| crystal | case | functional | result |
|---|---|---|---|
| aqueous [VO₂(C₂H₄O₂)(H₂O)₃]⁺ ion | distorted octahedral, singlet, ligand bound by 1 carboxyl O, protonated at carboxyl O; ligand, in any protonation state: acetate | ωB97M-V/SMD//B3LYP-D4 with no outer waters | q_IAO(V) 1.42 e; intrinsic atomic orbital charge on the acetate ligand 0.06 e; mean IAO charge per oxido ligand -0.53 e; mean q_IAO per H₂O ligand 0.20 e; net atomic charge of the most positive H from IAO population analysis 0.451 e |
| aqueous-phase [VF₃(H₂O)₃]− | quartet state, octahedral geometry | ωB97M-V/SMD//B3LYP-D4 with no outer waters | q_IAO(V) 1.15 e; mean IAO charge of the coordinated fluorine atoms -0.80 e; mean q_IAO per H₂O ligand 0.09 e; net atomic charge of the most positive H from IAO population analysis 0.425 e; spin population ρ_s(V) 2.90 |
| aqueous-phase [VO₂F₂]− | tetrahedral coordination, spin singlet | ωB97M-V/SMD//B3LYP-D4 with no outer waters | q_IAO(V) 1.51 e; mean IAO charge of the coordinated fluorine atoms -0.57 e; mean IAO charge per oxido ligand -0.69 e |
| aqueous [VF4(H2O)2]²⁻ | distorted octahedral, quartet | ωB97M-V/SMD//B3LYP-D4 with no outer waters | q_IAO(V) 1.16 e; mean IAO charge of the coordinated fluorine atoms -0.80 e; mean q_IAO per H₂O ligand 0.03 e; net atomic charge of the most positive H from IAO population analysis 0.415 e; spin population ρ_s(V) 2.90 |
| aqueous-phase [VO₂(C₂O₄)(H₂O)]− | distorted trigonal bipyramidal, singlet, ligand bound by 2 carboxyl O; ligand, in any protonation state: oxalate | ωB97M-V/SMD//B3LYP-D4 with no outer waters | q_IAO(V) 1.42 e; intrinsic atomic orbital charge on the oxalate ligand -1.37 e; mean IAO charge per oxido ligand -0.62 e; IAO-derived charge of the aquo ligand 0.20 e; net atomic charge of the most positive H from IAO population analysis 0.448 e |
| aqueous-phase [VOF₄(H₂O)]− | S = 0 state in a distorted octahedral environment | ωB97M-V/SMD//B3LYP-D4 with no outer waters | q_IAO(V) 1.63 e; mean IAO charge of the coordinated fluorine atoms -0.56 e; net charge on the oxo O atom from IAO population analysis -0.43 e; IAO-derived charge of the aquo ligand 0.06 e; net atomic charge of the most positive H from IAO population analysis 0.418 e |
| aqueous [VF(H₂O)₅]⁺ ion | quartet state, octahedral geometry | ωB97M-V/SMD//B3LYP-D4 with no outer waters | q_IAO(V) 1.16 e; Knizia IAO charge on the ligated F atom -0.78 e; mean q_IAO per H₂O ligand 0.12 e; net atomic charge of the most positive H from IAO population analysis 0.432 e; spin population ρ_s(V) 2.93 |
| [VOF₂(H₂O)₃] (solvent: water) | distorted octahedral, S = 1/2 | ωB97M-V/SMD//B3LYP-D4 with no outer waters | q_IAO(V) 1.48 e; mean IAO charge of the coordinated fluorine atoms -0.67 e; net charge on the oxo O atom from IAO population analysis -0.58 e; mean q_IAO per H₂O ligand 0.15 e; net atomic charge of the most positive H from IAO population analysis 0.440 e; spin population ρ_s(V) 1.08 |
| [VO(OH)₃] (solvent: water) | tetrahedral coordination, spin singlet | ωB97M-V/SMD//B3LYP-D4 with no outer waters | q_IAO(V) 1.52 e; mean q_IAO per OH ligand -0.34 e; net charge on the oxo O atom from IAO population analysis -0.51 e; net atomic charge of the most positive H from IAO population analysis 0.428 e |
| [VO(HO₂)(O₂)(H₂O)] (solvent: water) | roughly pentagonal pyramidal, singlet, ligand bound by 3 O and 1 OH, protonated at coordinated O; ligand, in any protonation state: peroxide | ωB97M-V/SMD//B3LYP-D4 with no outer waters | q_IAO(V) 1.40 e; O₂ ligand group charge from intrinsic atomic orbital analysis -0.81 e; HO₂ ligand group charge from intrinsic atomic orbital analysis -0.29 e; IAO-derived charge of the aquo ligand 0.22 e; net charge on the oxo O atom from IAO population analysis -0.53 e; net atomic charge of the most positive H from IAO population analysis 0.454 e |
| [VO₄]³⁻ in aqueous solution | tetrahedral coordination, spin singlet | ωB97M-V/SMD//B3LYP-D4 with no outer waters | q_IAO(V) 1.31 e; mean IAO charge per oxido ligand -1.08 e |
| aqueous [VCl(H₂O)₅]⁺ ion | quartet state, octahedral geometry | ωB97M-V/SMD//B3LYP-D4 with no outer waters | q_IAO(V) 1.10 e; Knizia IAO charge on the ligated Cl atom -0.75 e; mean q_IAO per H₂O ligand 0.13 e; net atomic charge of the most positive H from IAO population analysis 0.433 e; spin population ρ_s(V) 2.95 |